First-principles data

Crystal; Space group; Case; Functional; Remark; Result
ordered Sn0.5Ge0.5InP2; Fmm2; -3% equibiaxial strain in (001); r²SCAN; -; "density of states within about 0.2 eV of the Fermi level 0.131 states/eV per atom; energy relative to the unstrained cell 15.14 meV/atom; mean in-plane stress, positive in tension -3.327 GPa"
L12 TiPd3; Pm-3m; -; HISS; -; "density of states within about 0.2 eV of the Fermi level 0.296 states/eV per atom; mean Fermi velocity 3.288 10⁵ m/s; shear modulus (Hill average) 89.44 GPa; Young's modulus (Hill average) 234.0 GPa; elastic constant C11 286.0 GPa; elastic constant C12 162.2 GPa"
La4ZnPdN4; Cmmm; -; GGA-PBEsol; -; density of states within about 0.2 eV of the Fermi level 0.380 states/eV per atom
Mo5Ru3Ni2; Cm; at 10 GPa; BEEF-vdW; -; density of states within about 0.2 eV of the Fermi level 0.928 states/eV per atom
Mn2Zn2N; P4/mmm; -; PBEsol+SOC; -; "density of states within about 0.2 eV of the Fermi level 0.630 states/eV per atom; largest spin moment on one atom 3.377 μB; largest orbital moment on one atom, in size 0.022 μB"
Ni2AgCu5; C2/m; +3% strain applied along the [001] axis; r²SCAN; -; "density of states within about 0.2 eV of the Fermi level 0.472 states/eV per atom; spin polarisation near the Fermi level -26.60 %; largest spin moment on one atom 0.440 μB; energy relative to the unstrained cell 5.331 meV/atom; uniaxial stress, positive in tension 4.713 GPa"
ScHfNi4Si2; Amm2; -; r²SCAN; -; "density of states within about 0.2 eV of the Fermi level 0.458 states/eV per atom; shear modulus (Hill average) 88.25 GPa; Young's modulus (Hill average) 226.2 GPa; Poisson's ratio (Hill average) 0.281; longitudinal speed of sound in a polycrystal 6.039 km/s; transverse speed of sound in a polycrystal 3.331 km/s"
Ti3Ge; Pm-3n; -; mBEEF; -; density of states within about 0.2 eV of the Fermi level 1.429 states/eV per atom
NaAlSi; P4/nmm; -1% equibiaxial strain in (001); PBEsol+D3(BJ); -; "density of states within about 0.2 eV of the Fermi level 0.166 states/eV per atom; energy relative to the unstrained cell 1.719 meV/atom; mean in-plane stress, positive in tension -1.240 GPa"
CaLa2Ag6; P6/mmm; -1.6% strain applied along the [11-20] axis; GGA-PBEsol; -; "density of states within about 0.2 eV of the Fermi level 0.785 states/eV per atom; energy relative to the unstrained cell 0.842 meV/atom; uniaxial stress, positive in tension -0.782 GPa"
NbPt3; I4/mmm; +2.4% equibiaxial strain in (001); r²SCAN; doubtful: the average over energy may be far from the value at the Fermi level itself, and can even change the other way; density of states within about 0.2 eV of the Fermi level 0.442 states/eV per atom
PtTe2; P-3m1; -2% biaxial strain in the (0001) plane; GGA-PBEsol; doubtful: it relaxed to a cell whose proportions differ from the given one's by over 8%; "density of states within about 0.2 eV of the Fermi level 0.455 states/eV per atom; mean Fermi velocity 5.631 10⁵ m/s; energy relative to the unstrained cell 10.72 meV/atom; mean in-plane stress, positive in tension -3.511 GPa"